First-principles data

BaCu2F8 [C2, monoclinic] by r2SCAN meta-GGA → elastic constant C44 25.5 GPa, elastic constant C55 25.4 GPa, elastic constant C66 10.7 GPa, elastic constant C15 10.1 GPa, elastic constant C25 5.1 GPa, elastic constant C35 9.9 GPa
WPd4Pt [P2/m, monoclinic] by r2SCAN meta-GGA → elastic constant C44 61.8 GPa, elastic constant C55 69.5 GPa, elastic constant C66 87.7 GPa, elastic constant C15 28.2 GPa, elastic constant C25 -26.8 GPa, elastic constant C35 -0.1 GPa
Y8CoIr2 [C2/m, monoclinic] by r2SCAN meta-GGA → elastic constant C11 104 GPa, elastic constant C12 46.6 GPa, elastic constant C13 41.7 GPa, elastic constant C22 82.2 GPa, elastic constant C23 36.1 GPa, elastic constant C33 83.8 GPa
CsHg5Cl11 [C2/m, monoclinic] by r²SCAN+rVV10 → elastic constant C44 5.7 GPa, elastic constant C55 9.9 GPa, elastic constant C66 9.0 GPa, elastic constant C15 1.9 GPa, elastic constant C25 1.3 GPa, elastic constant C35 -1.8 GPa
YSc3S6 [P2_1/m, monoclinic] by r2SCAN meta-GGA → elastic constant C44 47.6 GPa, elastic constant C55 42.1 GPa, elastic constant C66 31.9 GPa, elastic constant C15 10.5 GPa, elastic constant C25 -1.0 GPa, elastic constant C35 -8.1 GPa
Ca2AgRuO6 [R3, rhombohedral] by r2SCAN meta-GGA → elastic constant C11 197 GPa, elastic constant C12 114 GPa, elastic constant C13 67.9 GPa, elastic constant C33 104 GPa, elastic constant C44 40.8 GPa, elastic constant C14 1.3 GPa
Mg2Ni6C [Fm-3m, cubic] by r2SCAN meta-GGA → elastic constant C11 245 GPa, elastic constant C12 136 GPa, elastic constant C44 104 GPa
Na2MnU2(C2O4)6·4H2O [P-1] by r²SCAN+U → elastic constant C45 -3.2 GPa, elastic constant C46 -1.7 GPa, elastic constant C56 -1.0 GPa
Y4Ir2Ga [R-3m] by r2SCAN meta-GGA → elastic constant C11 128 GPa, elastic constant C12 85.1 GPa, elastic constant C13 74.7 GPa, elastic constant C33 130 GPa, elastic constant C44 46.4 GPa, elastic constant C14 6.3 GPa
Nb2NiSe2S4 [C2/m, monoclinic] by r²SCAN+rVV10 → elastic constant C46 -2.9 GPa
Ba2PdBi6 [P-3m1, trigonal] by r²SCAN+rVV10 → elastic constant C11 66.3 GPa, elastic constant C12 36.0 GPa, elastic constant C13 41.4 GPa, elastic constant C33 61.2 GPa, elastic constant C44 4.5 GPa, elastic constant C14 2.7 GPa
Ti4TaB6 [Cmmm, orthorhombic] by r2SCAN meta-GGA → elastic constant C44 216 GPa, elastic constant C55 262 GPa, elastic constant C66 220 GPa